Formula	Symmetry	Case	Theory	Remark	Result
WFe2Ni	P4/mmm	at 7.5 GPa	r2SCAN	-	lattice constant a 3.573 Å; lattice constant c 3.605 Å; density 12.78 g/cm³; mean distance to the nearest neighbour 2.526 Å; shortest distance from W to its first shell of neighbours 2.526 Å; longest distance from W to its first shell of neighbours 2.538 Å
BeZn3Te4	P-43m	(001) in-plane biaxial strain of -1.5%	BLYP+D3(BJ)-ATM	-	energy relative to the unstrained cell 2.773 meV/atom; mean in-plane stress, positive in tension -1.141 GPa
SrSiF6	Fm-3m	-	N12	-	static permittivity 4.1
InAsO2	R-3m	-	SevenNet-l3i5 (machine-learned potential)	-	bulk modulus 163 GPa
NaMgAsO4	I-4	P = 5 GPa	r2SCAN	-	lattice constant a 5.176 Å; lattice constant c 7.206 Å; density 3.204 g/cm³; mean distance to the nearest neighbour 1.796 Å; shortest distance from Na to its first shell of neighbours 2.245 Å; longest distance from Na to its first shell of neighbours 2.245 Å
CdMg2Zn2S2Te3	Cm	-	PBEsol	-	volume 26.9 Å³/atom
LuTaSe4	P2/c	-1% [010] uniaxial strain	r2SCAN	-	volume 24.4 Å³/atom
SrCa3Cu	Pm-3m	fixed SrCa3Pt cell	BEEF-vdW	-	calculated band gap 0.00 eV
Zr2Rh2AsP	P-4m2	-	PBEsol	-	bulk modulus 169 GPa
ScInCaSe3	Cmcm	-	PBEsol	without LO-TO splitting	top optical phonon 284 cm-1
ordered Zr0.25Ti0.75S2	R-3m	P = 3 GPa	r2SCAN+rVV10	-	volume 19.4 Å³/atom
Ta10CoCu	C2/m	-	r2SCAN	-	density of states within about 0.4 eV of the Fermi level 0.684 states/eV per atom; spin polarisation near the Fermi level 0.50 %; highest zone-centre vibration of the computed cell 206.8 cm⁻¹; largest spin moment on one atom 1.464 μB; energy of mixing from Ta5Cu and Ta5Co in the Cmmm structure -2.732 meV/atom
LiInF4	Cmmm	-	HSE12	-	calculated smallest direct gap 7.521 eV
CaZnGe	P4/nmm	-	PET-MAD-S 1.6 (machine-learned potential)	-	volume 20.9 Å³/atom
SnBr2	C2/m	+1.5% [100] uniaxial strain	rVV10	-	volume 32.1 Å³/atom
TaNbCS2	C2/m	-	HSE06+D3(BJ)	-	calculated band gap 0.00 eV